BiGaRh2Nb2 in I-42d was studied in PBEsol (remark: without LO-TO splitting), where its top optical phonon equals 241 cm⁻¹.